DFT results

Formula	Space group	Method	Remark	Result
rhombohedral Ho2SiI2	R-3m, #166	r2SCAN+rVV10 shifted to the HSE06 gap	4f levels left out	calculated onset above band gap 0.45 eV; onset of direct absorption at 10 per μm 0.85 eV; efficiency of an ideal solar cell 0.5 μm thick by direct absorption 6.4 %
tetragonal CuNiTeO6	P4_2nm, #102	r2SCAN+U shifted to the HSE06 gap	-	calculated onset above band gap 0.02 eV; onset of direct absorption at 10 per μm 1.95 eV; direct absorption at 589 nm 41 per μm; efficiency of an ideal solar cell 0.5 μm thick by direct absorption 31.3 %
monoclinic Cr4OF11	P2, #3	r2SCAN+U shifted to the HSE06 gap	-	calculated onset above band gap 0.46 eV; onset of direct absorption at 10 per μm 3.10 eV; direct absorption at 589 nm 0.00 per μm; efficiency of an ideal solar cell 0.5 μm thick by direct absorption 4.4 %
orthorhombic Sr2SnSe5	P2_12_12, #18	r2SCAN+rVV10 shifted to the HSE06 gap	-	calculated onset above band gap 0.22 eV; onset of direct absorption at 10 per μm 2.29 eV; direct absorption at 589 nm 4.3 per μm; efficiency of an ideal solar cell 0.5 μm thick by direct absorption 20.6 %
monoclinic RbK2BAs2	C2/c, #15	r2SCAN+rVV10 shifted to the HSE06 gap	-	calculated onset above band gap 0.59 eV; onset of direct absorption at 10 per μm 2.77 eV; direct absorption at 589 nm 0.00 per μm; efficiency of an ideal solar cell 0.5 μm thick by direct absorption 7.1 %
monoclinic C6H2KN3O7	P2_1/m, #11	r2SCAN+rVV10 shifted to the HSE06 gap	-	calculated onset above band gap 0.02 eV; onset of direct absorption at 10 per μm 2.74 eV; direct absorption at 589 nm 0.00 per μm; efficiency of an ideal solar cell 0.5 μm thick by direct absorption 9.3 %
monoclinic RbMgInAs2	C2/m, #12	r2SCAN+rVV10 shifted to the HSE06 gap	-	calculated onset above band gap 0.06 eV; onset of direct absorption at 10 per μm 2.60 eV; direct absorption at 589 nm 7.8 per μm; efficiency of an ideal solar cell 0.5 μm thick by direct absorption 30.9 %
orthorhombic lead disulfide	Pnnm, #58	r2SCAN+rVV10 shifted to the HSE06 gap	-	calculated onset above band gap 0.58 eV; onset of direct absorption at 10 per μm 1.71 eV; direct absorption at 589 nm 20 per μm; efficiency of an ideal solar cell 0.5 μm thick by direct absorption 16.7 %
tetragonal Ca8Mn5Ti3O24	P4/mmm, #123	r2SCAN+U shifted to the HSE06 gap	-	calculated onset above band gap 0.67 eV; onset of direct absorption at 10 per μm 2.96 eV; direct absorption at 589 nm 0.00 per μm; efficiency of an ideal solar cell 0.5 μm thick by direct absorption 8.1 %
rhombohedral Na4MgNp3N8	R-3m, #166	r2SCAN shifted to the HSE06 gap	-	calculated onset above band gap 0.44 eV; onset of direct absorption at 10 per μm 3.13 eV; direct absorption at 589 nm 0.00 per μm; efficiency of an ideal solar cell 0.5 μm thick by direct absorption 9.9 %
orthorhombic Ag2BiAsS4	Imma, #74	r2SCAN shifted to the HSE06 gap	-	calculated onset above band gap 1.05 eV; onset of direct absorption at 10 per μm 1.83 eV; direct absorption at 589 nm 23 per μm; efficiency of an ideal solar cell 0.5 μm thick by direct absorption 7.2 %
monoclinic BaYAgTe2Se	C2/m, #12	r2SCAN+rVV10 shifted to the HSE06 gap	-	calculated onset above band gap 0.75 eV; onset of direct absorption at 10 per μm 3.10 eV; direct absorption at 589 nm 0.62 per μm; efficiency of an ideal solar cell 0.5 μm thick by direct absorption 16.1 %
Cs2LiScSb2	Ibam	r2SCAN+rVV10 shifted to the HSE06 gap	-	calculated onset above band gap 0.34 eV; onset of direct absorption at 10 per μm 2.38 eV; direct absorption at 589 nm 7.1 per μm; efficiency of an ideal solar cell 0.5 μm thick by direct absorption 22.0 %
triclinic TlMnIn2O6	P1, #1	r2SCAN+U shifted to the HSE06 gap	-	calculated onset above band gap 0.86 eV; onset of direct absorption at 10 per μm 2.59 eV; direct absorption at 589 nm 0.45 per μm; efficiency of an ideal solar cell 0.5 μm thick by direct absorption 14.2 %
CdPuO4(OH)2	P1	r2SCAN shifted to the HSE06 gap	-	calculated onset above band gap 0.01 eV; onset of direct absorption at 10 per μm 3.52 eV; direct absorption at 589 nm 0.00 per μm; efficiency of an ideal solar cell 0.5 μm thick by direct absorption 10.6 %
monoclinic MgCdTe2	Cm, #8	r2SCAN+rVV10 shifted to the HSE06 gap	-	calculated onset above band gap 0.05 eV; onset of direct absorption at 10 per μm 3.21 eV; direct absorption at 589 nm 0.00 per μm; efficiency of an ideal solar cell 0.5 μm thick by direct absorption 13.4 %